DFT results

[r2SCAN+rVV10] sodium lanthanum protactinium selenide (Na3La2PaSe6) [C2/m, No. 12]: electrons per atom (filled shells, Se 4p) = 4.7, band centre from the Fermi level (filled shells, Se 4p) = -3.86 eV
[r2SCAN+U] barium manganese chromium oxide (Ba2MnCrO6) [C2/m, No. 12]: electrons per atom (filled shells, O 2p) = 5.1, band centre from the valence band top (filled shells, O 2p) = -2.71 eV
[r²SCAN] silver selenide (Ag5Se) [Cmmm, No. 65]: electrons per atom (filled shells, Ag 4d) = 9.9, band centre from the Fermi level (filled shells, Ag 4d) = -4.64 eV, electrons per atom (filled shells, Se 4p) = 4.8, band centre from the Fermi level (filled shells, Se 4p) = -3.65 eV
[r2SCAN+rVV10] Ni3PdTe8 [C2/m]: electrons per atom (filled shells, Te 5p) = 4.2, band centre from the Fermi level (filled shells, Te 5p) = -3.40 eV
[r²SCAN] Mn2AsP [Pmma, No. 51]: electrons per atom (filled shells, Mn 3d) = 5.6, band centre from the Fermi level (filled shells, Mn 3d) = -3.40 eV, electrons per atom (filled shells, As 4s) = 1.7, band centre from the Fermi level (filled shells, As 4s) = -11.75 eV, electrons per atom (filled shells, As 4p) = 3.9, band centre from the Fermi level (filled shells, As 4p) = -3.92 eV
[r²SCAN] gadolinium cobalt germanide (Gd3Co2Ge3) [Cmcm, No. 63]: electrons per atom (filled shells, Gd 5d) = 2.2, band centre from the Fermi level (filled shells, Gd 5d) = -2.32 eV, electrons per atom (filled shells, Gd 4f) = 7.0, band centre from the Fermi level (filled shells, Gd 4f) = -5.08 eV, electrons per atom (filled shells, Co 3d) = 7.8, band centre from the Fermi level (filled shells, Co 3d) = -2.07 eV
[r²SCAN] intermetallic La6Fe9Al5 [I4/mcm, No. 140]: electrons per atom (filled shells, La 5d) = 2.3, band centre from the Fermi level (filled shells, La 5d) = -1.50 eV, electrons per atom (filled shells, La 4f) = 0.1, band centre from the Fermi level (filled shells, La 4f) = -1.04 eV, electrons per atom (filled shells, Fe 3d) = 6.7, band centre from the Fermi level (filled shells, Fe 3d) = -2.66 eV
[r²SCAN] V2Mn2Fe2GeSi [P-4m2, No. 115]: electrons per atom (filled shells, V 3d) = 3.9, band centre from the Fermi level (filled shells, V 3d) = -2.81 eV, electrons per atom (filled shells, Mn 3d) = 6.2, band centre from the Fermi level (filled shells, Mn 3d) = -1.85 eV, electrons per atom (filled shells, Fe 3d) = 7.1, band centre from the Fermi level (filled shells, Fe 3d) = -2.16 eV
[r²SCAN] Cd2(SO4)(OH)2 [P2_1/c, No. 14]: electrons per atom (filled shells, O 2p) = 5.0, band centre from the valence band top (filled shells, O 2p) = -2.86 eV
[r²SCAN] gadolinium iridium silicide (GdIrSi) [Pnma, No. 62]: electrons per atom (filled shells, Si 3p) = 2.8, band centre from the Fermi level (filled shells, Si 3p) = -3.72 eV
[r2SCAN+rVV10] C13H16ClNOS [P-1, No. 2]: electrons per atom (filled shells, N 2p) = 2.8, band centre from the valence band top (filled shells, N 2p) = -6.05 eV, electrons per atom (filled shells, S 3p) = 3.5, band centre from the valence band top (filled shells, S 3p) = -3.65 eV, electrons per atom (filled shells, Cl 3p) = 5.7, band centre from the valence band top (filled shells, Cl 3p) = -0.37 eV
[r2SCAN+rVV10] C22H16N2O8 [P-1, No. 2]: electrons per atom (filled shells, N 2p) = 3.5, band centre from the valence band top (filled shells, N 2p) = -6.31 eV
[r²SCAN] scandium ruthenium germanide (ScRu6Ge6) [P6/mmm, No. 191]: electrons per atom (filled shells, Ge 4p) = 2.6, band centre from the Fermi level (filled shells, Ge 4p) = -3.96 eV
[r²SCAN] lanthanum iron phosphide (La2Fe25P12) [Pbam, No. 55]: electrons per atom (filled shells, La 5d) = 2.4, band centre from the Fermi level (filled shells, La 5d) = -3.25 eV, electrons per atom (filled shells, La 4f) = 0.2, band centre from the Fermi level (filled shells, La 4f) = -1.92 eV, electrons per atom (filled shells, Fe 3d) = 6.8, band centre from the Fermi level (filled shells, Fe 3d) = -2.69 eV
[r²SCAN] Ti2Ir2Sn [P4/mbm]: electrons per atom (filled shells, Ti 3d) = 2.8, band centre from the Fermi level (filled shells, Ti 3d) = -2.61 eV, electrons per atom (filled shells, Ir 5d) = 8.0, band centre from the Fermi level (filled shells, Ir 5d) = -3.32 eV, electrons per atom (filled shells, Sn 5s) = 1.4, band centre from the Fermi level (filled shells, Sn 5s) = -8.16 eV
[r²SCAN] WFeNi2 [I4/mmm]: electrons per atom (filled shells, W 5d) = 5.1, band centre from the Fermi level (filled shells, W 5d) = -3.54 eV, electrons per atom (filled shells, Fe 3d) = 6.7, band centre from the Fermi level (filled shells, Fe 3d) = -3.10 eV, electrons per atom (filled shells, Ni 3d) = 8.8, band centre from the Fermi level (filled shells, Ni 3d) = -2.62 eV